First-principles data

compound	system	method	remark	result
aqueous cleavage of the Ge-O bond of Ge(OH)3-OSiH3 (a cluster model of SiGe's oxide) by HF2⁻ with NH4⁺	with 3 extra water molecules treated explicitly, 1 mol L⁻¹ preassembled etchant, via an associative pathway	ωB97M-V/C-PCM//B3LYP-D4	this method missed its lab check; the vibrations don't confirm a saddle	TS3 free energy vs. free reactants (Ge-O bond rupture, 25 °C) 27.7 kJ mol⁻¹
rupture of the Si–N bond of SiF3-NHSiH3 (a molecular model of silicon nitride) by the OH⁻ anion together with the N(CH3)4⁺ cation in water	with 3 extra water molecules treated explicitly, 1 mol L⁻¹ preassembled etchant, via an associative pathway	LC-ωPBE-D3(BJ)/SMD//B3LYP-D4	this method missed its lab check; in ωB97M-V/SMD it lies below a neighboring minimum, so is no barrier from that side	Gibbs energy ΔG of transition state 3 (hydrogen transfer step) with respect to infinitely separated reactants at 25 °C -33.1 kJ mol⁻¹; G(TS4) − G(separated reactants) for Si-N cleavage at 25 °C -36.2 kJ mol⁻¹